Calculated properties

InGa2AlP2As2 in Cm | r²SCAN | E_form: -0.49 eV atom⁻¹
KAgTl2O2 in Cm | MACE-MPA-0 (machine-learned potential) | E_form: -0.69 eV atom⁻¹
RbAuSeO2 in C2/c | r²SCAN+D3(BJ)-ATM (remark: doubtful: it includes the strain energy of another functional's geometry) | E_form: -0.74 eV atom⁻¹
In3P2N in P3m1 | LDA (remark: doubtful: it includes the strain energy of another functional's geometry) | E_form: -0.04 eV atom⁻¹
BeMgGe2As4 in I-42m | r²SCAN | E_form: -0.25 eV atom⁻¹
CsCaLaBr6 in P312 | GGA-PBEsol | E_form: -2.12 eV atom⁻¹
Rh3PtGa2 in P2/m | AM05 (remark: doubtful: it includes the strain energy of another functional's geometry) | E_form: -0.48 eV atom⁻¹
SrPdCuZn in R3m | r²SCAN+D3(BJ)-ATM | E_form: -0.39 eV atom⁻¹
La3AlS in Pm-3m | PET-OMat-S (machine-learned potential) | E_form: -0.79 eV atom⁻¹
Sc4Se5S in Pm | AM05 (remark: doubtful: it includes the strain energy of another functional's geometry) | E_form: -1.69 eV atom⁻¹
CaAl2Si2 in P6_3/mmc | HSE (remark: doubtful: it includes the strain energy of another functional's geometry) | E_form: -0.29 eV atom⁻¹
Na5H3F2 in C2/m | HSE (remark: doubtful: it includes the strain energy of another functional's geometry) | E_form: -1.26 eV atom⁻¹
Mg2Y3Sc in P4/mmm | rMS-RPBEl | E_form: -0.05 eV atom⁻¹
MgZn2Sb2 in P-3m1 | PBEsol+D3(BJ) | E_form: -0.08 eV atom⁻¹
Cd2SiTe4 in I-42m | GAM | E_form: -0.24 eV atom⁻¹
H2AlBr5 in P1 | r²SCAN+D4 | E_form: -0.91 eV atom⁻¹